[rev-vdW-DF2//r2SCAN+rVV10] β-Si3N4(0001) with 6.0 NH2 and 6.0 NH per nm², reaction N-H* + N-HfCl3* → (N)2HfCl2* + HCl (later ligand exchange; following N-H* + HfCl4 → N-HfCl3* + HCl; the grafted Hf is bonded to one N and three NH2 of the surface), 1.50 nm² cell (remark: not checked against measurements): reaction energy (to the separated products) = 1.42 eV, reaction energy (to the adsorbed products, before desorption) = 1.02 eV, desorption energy of the gaseous product = 0.39 eV
[HSE06-D3(BJ)//r2SCAN+rVV10] methylated amorphous SiO2 (a model of SiOCH), with 2.8 Si-CH3 and 1.4 OH per nm², reaction [C2H3O2]* + Ru(cymene)(chd) → [C2H3O2]Ru(cymene)* + chd (Ru(cymene)(chd) = (1,3-cyclohexadiene)(p-cymene)ruthenium) at a full inhibitor layer of acetic acid (bound by AcOH + OH* → C2H3O2* + H2O; 0.7 per nm²), 1.45 nm² cell (remark: not checked against measurements; one patch of a glass that a learned potential made; the slab may have a lower form): reaction energy (from the separated reactants to the separated products) = 2.12 eV
[rev-vdW-DF2] the reaction NH3* → NH2* + H* on Ir(111) precovered with 1.9 (MeCp) per nm², 1.61 nm² cell (remark: not checked against measurements): reaction energy (each species adsorbed separately) = 0.18 eV
[rev-vdW-DF2] SiHBr* → SiH* + Br* on the Si/Ti-terminated C54-TiSi2(131) surface (lattice parameters a < b < c) (remark: not checked against measurements): reaction energy (each species adsorbed separately) = -0.62 eV
[optB88-vdW//rev-vdW-DF2] MoNI* decomposition to MoN* + I* over Mo/N-terminated β-Mo2N(001) (remark: this method puts whole depositions too far uphill): reaction energy (each species adsorbed separately) = 0.13 eV
[r2SCAN+rVV10//rev-vdW-DF2] the reaction CH2C(O)CHCO* → CH2C(CH)O* + CO* on Rh(111) (remark: not checked against measurements; the slab's lower magnetic state isn't used): reaction energy (each species adsorbed separately) = -0.28 eV
[HSE06-D3(BJ)//r2SCAN+rVV10] pristine amorphous Al2O3, reaction MoCl5 → MoCl4* + Cl* at a full inhibitor layer of (dimethylamino)trimethylsilane (bound by SiMe3(NMe2) → SiC4H12N* + CH3*; 0.9 per nm²), 1.11 nm² supercell (remark: not checked against measurements; one patch of a glass that a learned potential made): reaction energy (from the separated reactants to the adsorbed products) = -1.95 eV
[optB88-vdW//rev-vdW-DF2] C6H6(a) + O(a) → cyclo[CCHCHCHCHCH](a) + OH(a) step on the Mo(111) slab (remark: not checked against measurements): reaction energy (each species adsorbed separately) = 0.76 eV
[optB88-vdW//rev-vdW-DF2] HCN* → CN* + H* on Ru(10-15) (remark: not checked against measurements): reaction energy (each species adsorbed separately) = -0.40 eV
[RPBE//rev-vdW-DF2] reaction CNH* → CN* + H* on Si-terminated ZrSi2(021) (axes c < a < b) (remark: not checked against measurements): reaction energy (each species adsorbed separately) = -0.67 eV
[optB88-vdW//rev-vdW-DF2] the reaction SiBr2CH3* → SiBrCH3* + Br* on Si-terminated NbSi2(10-12) (remark: not checked against measurements): reaction energy (each species adsorbed separately) = -0.39 eV
[rev-vdW-DF2//r2SCAN+rVV10] Cu (111), bare, reaction [C4H9S]* + MoO2Cl2 → Cl* + [C4H9S]MoO2Cl at a full inhibitor layer of butanethiol (bound by BuSH → C4H9S* + ½ H2; 6.1 per nm²), less one molecule per cell,, 1.48 nm² supercell (remark: not checked against measurements): reaction energy (from the separated reactants to the adsorbed products) = -0.58 eV, reaction energy (from the separated reactants to the separated products) = 0.46 eV
[rev-vdW-DF2//r2SCAN+rVV10] a-HfO2 with an OH site density of 6.7 sites/nm², reaction [C6H5N]H* + Hf(NEtMe)4 → [C6H5N]Hf(NEtMe)3* + HNEtMe (Hf(NEtMe)4 = tetrakis(ethylmethylamido)hafnium) at a full inhibitor layer of aniline (bound by aniline + OH* → C6H6N* + H2O; 4.2 per nm²), 1.19 nm² supercell (remark: not checked against measurements; one patch of a glass that a learned potential made): reaction energy (from the separated reactants to the adsorbed products) = 1.89 eV, reaction energy (from the separated reactants to the separated products) = 1.28 eV
[rev-vdW-DF2] the reaction Co(cyclo[CCHCHCHCH])* → Co* + cyclo[CCHCHCHCH]* on Co/Si-terminated CoSi(100) (remark: this method puts whole depositions too far uphill): reaction energy (each species adsorbed separately) = 1.32 eV
[RPBE//rev-vdW-DF2] the reaction Al(Me-amd)(CH3)2* → Al(Me-amd)(CH3)* + CH3* on Al/Ni-terminated NiAl(110), Me-amd: N,N'-dimethylacetamidinate (remark: this method puts whole depositions too far uphill): reaction energy (each species adsorbed separately) = -0.07 eV
[r2SCAN+rVV10//rev-vdW-DF2] H loss from cyclo[CCCH2CHCHCHCHCH]* to the surface, giving cyclo[CCCH2CCHCHCHCH]* + H*, on Al/Ir-terminated IrAl(110) (remark: not checked against measurements): reaction energy (each species adsorbed separately) = 0.68 eV
[RPBE//rev-vdW-DF2] reaction MoO2Br2* + Si* → MoO2Br* + SiBr* on Si-terminated hexagonal MoSi2(10-11) (remark: this method puts whole depositions too far uphill): reaction energy (each species adsorbed separately) = -0.42 eV
[rev-vdW-DF2//r2SCAN+rVV10] otherwise H-covered Si(001)-2×1, reaction SnCl4(g) → SnCl3* + Cl* (dissociative adsorption) at neighbouring atoms of two dimers in one row (bare Si and bare Si), 2.36 nm² cell (remark: not checked against measurements): reaction energy (from the separated reactants to the product) = -3.41 eV
[r2SCAN+rVV10//rev-vdW-DF2] CH3C(C)CH2* → CH3C(C)CH* + H* on W(110) (remark: not checked against measurements): reaction energy (each species adsorbed separately) = -0.77 eV
[ωB97M-V//r2SCAN+rVV10] H-covered 4H-SiC(000-1) with bilayer steps, apart from the reacting sites, reaction SiH3* → SiH2* + H* (decomposition of an adsorbed fragment; the group's H moves to a surface Si atom that is two bonds from its site) at two neighbouring atoms of a step's edge (Si-SiH3 and bare Si), 2.62 nm² surface cell (remark: not checked against measurements): reaction energy = -0.15 eV
[optB88-vdW//rev-vdW-DF2] dissociation of Ru(CH3C(CH2)C(CH2)CH2)* into Ru* and CH3C(CH2)C(CH2)CH2* on Al-terminated RuAl(100) (remark: this method puts whole depositions too far uphill): reaction energy (each species adsorbed separately) = 0.48 eV
[rev-vdW-DF2//r2SCAN+rVV10] clean TiN (100) facet, reaction [C2H3O2]* + WCl5 → Cl* + [C2H3O2]WCl4* at a full inhibitor layer of acetic acid (bound by AcOH → C2H3O2* + ½ H2; 5.6 per nm²), 1.78 nm² supercell (remark: not checked against measurements; in the adsorbed product the ligand only bridges to the surface): reaction energy (from the separated reactants to the adsorbed products) = -0.40 eV
[rev-vdW-DF2//r2SCAN+rVV10] amorphous TiO2 with 4.1 OH per nm², reaction O-H* + HfCl4 → O-HfCl3* + HCl at a full inhibitor layer of 3-hexyne (bound by hexyne + H* → C6H11*; 2.7 per nm²), 1.46 nm² cell (remark: not checked against measurements; one patch of a glass that a learned potential made; the separated products may be too high): reaction energy (from the separated reactants to the separated products) = -0.30 eV
[rev-vdW-DF2//r2SCAN+rVV10] amorphous Ta2O5 with 4.7 OH per nm², carrying the product of O-H* + Ru(dmbd)(CO)3 → O-Ru(CO)3(dmbd·H)*, reaction Ru(CO)3(dmbd·H)* + H2 → RuH(CO)3* + dmbd·H2, 1.27 nm² supercell (remark: not checked against measurements; one patch of a glass that a learned potential made; the precursor's own reaction is doubtful; the slab has a lower form): reaction energy (from the separated reactants to the adsorbed products) = 0.05 eV, reaction energy (from the separated reactants to the separated products) = 0.80 eV, reaction energy (from the separated reactants to the separated products, with the surface annealed) = 0.47 eV, desorption energy of the gaseous product = 0.75 eV